missing indium atom near the interface of In0.5Ga0.5As coherently grown on InP(001), 0.8 Å into the InP from interface 1, at a site bonded to 2 As + 2 P, Fermi level at the VBM of In0.5Ga0.5As, against tetragonal In; HSE06 hybrid DFT (remark: one site in one model; a hybrid's energy for a metal is a doubtful reference; not checked against measurements); formation energy (q = -2) 4.49 eV; formation energy (q = -3) 5.10 eV
adatom of Zr on free-standing monolayer ZrNCl (β); r2SCAN+rVV10+SOC (remark: a shallow level, mostly set by the cell's size; depends on the cell's size; the same atoms are lower as another defect; such values missed their lab check); (+/0) thermodynamic transition level above the valence band edge 1.80 eV; donor ionization energy (+/0) 0.39 eV; ε(+1/0) − E_vac -5.14 eV
interstitial H near the interface of amorphous HfO2 on monolayer WSe2, 0.4 Å into the monolayer WSe2 from interface 2, bonded to 1 O at charge +1, bonded to 1 Hf at charge -1; HSE06+D3(BJ) (remark: one site in one model; one charge is only metastable; its depth differs with its charge; this method missed its lab check); Fermi level above the amorphous HfO2 VBM at which charge states +1 and -1 have equal formation energy 4.38 eV; (+1/-1) charge transition level below the CBM of amorphous HfO2 1.17 eV
monoclinic HfO2 [P21/c, no. 14], W_Hf–Y_Hf pair, lowest-energy structure taken separately for each charge; HSE06 hybrid DFT (remark: the supercell may bias an open shell's anisotropy; not checked against measurements); ΔEf (q = 0) at a hydrostatic volume change ΔV/V0 = -1.5% 37 meV; ΔEf (q = 0) at a hydrostatic volume change ΔV/V0 = +1.5% -39 meV; ΔE_form (-2% biaxial strain, (001) plane, q = 0) 35 meV; ΔE_form (+2% biaxial strain, (001) plane, q = 0) -73 meV; strain-induced shift in formation energy for charge state q = 0, uniaxial stress along [100], ε = -1% 13 meV; strain-induced shift in formation energy for charge state q = 0, uniaxial stress along [100], ε = +1% -15 meV
the reaction TiBr4* → TiBr3* + Br* on Si-terminated C54-TiSi2(111) precovered with 17.6 H per nm², 1.36 nm² cell; harmonic transition-state theory on optB88-vdW//rev-vdW-DF2 (remark: the same calculation in rev-vdW-DF2 missed its lab check on clean surfaces' barriers; the surface itself rearranges; an adsorbed state may be short-lived; the layer has a lower arrangement that the search missed; the search may have missed a lower arrangement of the layer; may include a further rebuilding of the surface; may be too fast, as any rise to the separated fragments isn't counted); log10(kf/s⁻¹) at 200 °C 3.4; log10(kf/s⁻¹) at 300 °C 5.0; log10(kf/s⁻¹) at 400 °C 6.1
Ta [Im-3m, no. 229], random distribution of Br on the Ta sublattice, 3.0 defects per 100 lattice sites; DFT (PBEsol); density 16.8 g/cm3; volume dilatation referred to a perfect lattice of as many sites (uncertain by no less than 0.5 percentage points) 0.3 %
GaAs(110), with one OH on each top Ga and one H on each top As, band of the Ga-O stretch of OH bonded to Ga (4 modes per cell) at the reacting site before the step O-H* + SiMe3(NMe2) → O-SiMe3* + HNMe2, 1.4 nm² cell; rev-vdW-DF2; avg. bond length (stretching bonds) 1.837 Å
the reaction Co(acac)3* → Co(acac)2* + acac* on Si-terminated CoSi2(111) precovered with 4.0 Si per nm², 1.49 nm² cell, acac: acetylacetonate; optB88-vdW//rev-vdW-DF2 (remark: the same calculation in rev-vdW-DF2 missed its lab check on clean surfaces' barriers; the surface itself rearranges; DFT didn't follow the whole path); reverse barrier referenced to the products adsorbed separately 1.53 eV
fluorite CaF2, interstitial Zn (Zn_i) diffusion, path: the lowest for long-range travel, charge 0; DFT (PBEsol) (remark: an unconfirmed saddle; not checked against measurements); migration energy 1.15 eV; activation volume for migration (positive when the barrier increases with pressure) 1.7 Å3; dE_m/dε for in-plane biaxial strain, (001) plane (ε > 0 in tension, min. over orientations) -27 meV/%; highest slope of migration energy vs. tensile biaxial strain in the (001) plane among hop orientations -6 meV/%; lower limit over orientations of the slope of hopping barrier versus tensile strain, uniaxial loading along [110] -39 meV/%; largest (most positive) strain coefficient of the migration energy among orientations, under uniaxial tension along [110] 36 meV/%
indium zinc oxide (amorphous, 2 In per 1 Zn), Zn atom (bonded to 5 O; 3.45 Å from the defect) at interstitial H (charge -1; as a hydroxyl; nearest metals In at 2.4 Å, In at 2.5 Å, In at 2.6 Å, Zn at 2.6 Å and In at 2.9 Å); HSE06 on r2SCAN geometries (remark: such values missed their lab check; a learned potential made the glass; the structure isn't a minimum in HSE06; it may ionize in a larger cell; metals trap two of the electrons, and in HSE06 such forms are almost never as stable as charge +1; includes a lasting rearrangement of the glass; the sign means little, as η is near 1); electric quadrupole interaction constant C_Q(⁶⁷Zn) -9.7 MHz
zincblende Si0.5Ge0.5, Ni_Si center, an ordered alloy, charge -1, spin 1/2, about Cs symmetry, nucleus: Ni with 4 Ge at 2.29 to 2.35 Å, part of the defect and with the most spin; PBEsol on HSE06 geometries (remark: not the lowest state that a search found; not HSE06's ground state); integrated spin magnetization in the atom's Voronoi volume 0.354 electrons
monoclinic ZrO2 [P21/c], La on Zr's site next to a vacancy of O, charge 0, spin 1/2, on the O site with 3 Zr at a mean 2.09 Å, about C1 symmetry, nucleus: Zr with 7 O at 2.04 to 2.29 Å, 3.46 Å from the atom with the most spin; HSE06 hybrid DFT (remark: not checked against measurements); e²qQ/h (⁹¹Zr) -22.3 MHz; EFG asymmetry parameter η 0.81
Al(CH3)2* on Al/Ni-terminated NiAl(110) with 3.0 EtCp/nm², 1.64 nm² of surface per periodic cell; rev-vdW-DF2; q_Bader(ads) 0.44 e; ΔWF on adsorption 0.19 eV; ω_max of the adsorbate (harmonic) 3038 cm⁻¹
H-covered diamond (110) surface, reaction NH2(g) + H* → NH3(g) (abstraction by a radical) at a surface C atom, cell cross-section 1.07 nm² parallel to the surface; HSE06-D3(BJ)//r2SCAN+rVV10 with a ωB97M-V cluster correction (remark: r2SCAN+rVV10 missed its lab check on barriers); activation barrier relative to the adsorbed state 0.33 eV; TS energy vs. separated reactants 0.19 eV; reverse barrier from the adsorbed products 0.92 eV; energetic span δE, max(Ej − Ei) with state j after state i, desorption included 0.33 eV
Ge(111), with one H on each top Ge atom, etch step (*Ge)3GeH + F(g) → (*Ge)3Ge• + HF(g) (F• taking H), 1.25 nm² cell; r2SCAN+rVV10 (remark: not checked against measurements; a state is metallic, and so sensitive to the k-mesh); ΔE_rxn from isolated reactants to adsorbed products (before desorption) -2.94 eV; desorption energy E_des of the volatile product 0.12 eV
pre-reaction complex of the gas-phase ligand exchange WH2Cl3 + SiH4 → WH3Cl2 + SiH3Cl, doublet state; PBE0-D3(BJ)//ωB97X-D3(BJ) (remark: not checked against measurements; a structure keeps a stray imaginary mode; strong spin-orbit coupling is left out); H(298 K) − ΣH(free reactants, 298 K) -19.5 kJ mol⁻¹
bare α-quartz SiO2(0001), closed by siloxane bridges, etch step (*O)2SiF2 + H2O(g) → (*O)SiF2(OH) + *OH (H2O breaking the Si-O back bond; once the site has reacted with 2 HF), 1.44 nm² cell; ωB97M-V//r2SCAN+rVV10 with a CCSD(T) cluster correction (remark: r2SCAN+rVV10 missed its lab check on barriers); activation barrier relative to the adsorbed state 1.19 eV; ETS relative to the separated reactants 0.88 eV; reverse barrier 1.07 eV
reaction Zr(CH3O)(MeCp)(CH3)* → Zr(CH3O)(CH3)* + (MeCp)* on Si-terminated ZrSi2(021) (axes c < a < b); optB88-vdW//rev-vdW-DF2 (remark: the same calculation in rev-vdW-DF2 missed its lab check); activation energy from the adsorbed reactant 2.01 eV
polar Pca2₁ HfO2 with cation-site fractions of 6.25% Y and 3.12% W, fully relaxed, one Hf29Y2WO64 special quasirandom structure (SQS), single-domain, x_1 along the long axis and x_3 along P, with P referenced to fluorite; DFT (PBEsol) (remark: not checked against measurements); elastic stiffness coefficient c44 (Voigt notation) 88 GPa; elastic stiffness coefficient c55 (Voigt notation) 87 GPa; elastic stiffness coefficient c66 (Voigt notation) 126 GPa
AlTi2C [P63/mmc, no. 194], Ca_Ti center; optB86b-vdW on r2SCAN geometries (remark: not checked against measurements); defect formation energy of dissolved Ca, chemical potentials fixed by bulk Ca and bulk Ti 3.03 eV
gas-phase oxygen transfer TaHCp2 + N2O → TaH(O)Cp2 + N2; ωB97X-D3(BJ); new Ta–O bond length in the first product 1.74 Å; MBO of the newly formed Ta–O bond in product 1 2.17; Hirshfeld partial charge on the Ta atom of the first product 0.49 e
Mo [Im-3m], N-N pair (interstitial N), 108-site supercell, 2.83 Å apart, sharing 2 host neighbours, each N beside 6 Mo; r2SCAN meta-GGA; change in relaxation volume upon pair formation -0.8 Å3; max. displacement of a matrix atom 0.39 Å; Bader charge on N -1.50 e; closest N-Mo contact 1.96 Å
Si52N56H16 model of Si-rich a-SiN:H with 13% hydrogen content, reaction Si-Si + HCl → Si-Cl + H-Si of one molecule with one Si-Si bond, reaction at one typical bond 2.44 Å long, with 3 N and 1 Si around the attacked silicon and 3 N and 1 Si around the outgoing one, whose remaining bonds lie 90°, 114° and 119° from the reacting bond; PBE0-D3(BJ) on r2SCAN+rVV10 geometries (remark: the same calculation in r2SCAN+rVV10 missed its lab check on reaction energies; the glass is a bond-switching model); energy of the product minus that of the free molecule plus the empty glass 1.32 eV
heavily arsenic-doped ZnO (P63mc, 6.25% of the zinc replaced, 2.6×10²¹ dopant atoms/cm³), neutral dopants in periodic images, cell of undoped host at r2SCAN, Cs, no SOC; HSE06 on r2SCAN geometries (remark: not checked against measurements); calculated host Eg without dopants 2.514 eV
Y in place of Hf in the a-HfO2 stack between TiN(001) electrodes, with an added 5.2 O/nm², N = 8.6×10¹³ cm⁻², 2.8 Å from the electrode's outermost plane at interface 1, site with 1 N and 7 O bonds; LAK (remark: one site in one model; not checked against measurements); formation enthalpy at the electrode's Fermi level, hcp yttrium and hcp hafnium references -0.09 eV
reaction of Si(NHSiH3)2(NH2)-NHSiH3 (cluster model of silicon nitride) with HO2⁻ in water that cleaves the Si-N bond of the cluster while leaving the O-O bond of HO2⁻ intact, with 3 extra explicit water molecules and 1 M etchant, via an associative route; PBE0-D3(BJ)/SMD//B3LYP-D4 (remark: this method missed its lab check); Gibbs energy change ΔG for forming the prereaction complex from the separated reactants at 25 °C 2.1 kJ mol⁻¹; ΔG of TS1 for Si-O bond formation at 25 °C with respect to the separate reactants 41.3 kJ mol⁻¹; ΔG(INT1, adduct) at 25 °C relative to separated reactants 27.2 kJ mol⁻¹; G_rel of the 2nd TS (H transfer, 25 °C, reference: reactants at infinite separation) 47.3 kJ mol⁻¹; ΔG of the second intermediate vs. separated reactants (adduct, 25 °C) 47.1 kJ mol⁻¹; ΔG(TS3, Si–N cleavage) vs. separated reactants at 25 °C 53.1 kJ mol⁻¹
reaction Ru(acac)2(CO)2* → Ru(acac)2(CO)* + CO* on Al-terminated RuAl(100) precovered with 2.5 CH3 per nm², 1.61 nm² cell, acac: acetylacetonate; rev-vdW-DF2 (remark: this method missed its lab check on clean surfaces' barriers); activation energy from the adsorbed reactant 0.87 eV
amorphous indium gallium zinc oxide with an atomic ratio of In:Ga:Zn = 10:1:1, O atom (bonded to 3 In and 1 Zn; to 4 In without the defect; 3.87 Å from the defect) at interstitial H (charge +1; as a hydroxyl; nearest metals Zn at 2.5 Å, In at 2.8 Å, In at 2.9 Å, In at 2.9 Å and In at 3.0 Å); r2SCAN meta-GGA (remark: such values missed their lab check; a learned potential made the glass); ¹⁷O quadrupolar coupling constant C_Q -2.27 MHz; EFG asymmetry parameter η 0.40
hydroxylated wurtzite ZnO(0001), with 5.6 bridging OH per nm², ordered monolayer of the silanetriol C8H20O3Si (O-H* + R-Si(OH)3 → O-Si(OH)2R* + H2O, R = octyl), Γ = 3.7 molecules nm⁻², 2/cell; BEEF-vdW on rev-vdW-DF2 geometries (remark: this kind of calculation missed its lab check; the polar slab has an unscreened field; such changes were mostly too negative; the silanes aren't cross-linked; protons moved, so the layer isn't quite the equation's product; includes a rearrangement of the surface); work function change upon coating (vacuum level shift, no band bending) 2.22 eV
the aqueous equilibrium [Au(HSO4)(H2O)3]²⁺ ⇌ [Au(HSO4)(OH)(H2O)2]⁺ + H⁺, ligand, in any protonation state: sulfate; DLPNO-CCSD(T)/CBS//B3LYP-D4 plus ωB97M-V/SMD solvation with no outer waters and a literature proton hydration energy (remark: the same calculation in ωB97M-V/SMD missed its lab check; the method's mean absolute error on like measurements is 4.4 log units); acid dissociation constant (pKa) at 25 °C -17.7
3C-SiC [F-43m], interstitial Si, 3C polytype, charge +2, spin 1, about C3v symmetry, nucleus: C with 4 Si at 1.88 to 1.89 Å, 5.67 Å from the atom with the most spin, mean of 9 alike; DD-PBE0 on HSE06 geometries (remark: the ground state is unsure; the cell is far too small for this state); carbon-13 contact hyperfine coupling 7.71 MHz; b(¹³C) (where A∥ = a + 2b) 0.03 MHz; integrated spin magnetization in the atom's Voronoi volume 0.004 electrons
Ta5N6 [P63/mcm, no. 193], Mn_Ta center, lowest-energy inequivalent site; RPBE on r2SCAN geometries (remark: a structure wasn't relaxed in its final electronic state); Mn site moment, m(Mn) 3.88 μ_B